InGa$_6$Sn (Amm2) | r2SCAN meta-GGA | real dielectric function ε$_1$(633 nm) -38 | ε″(633 nm) 26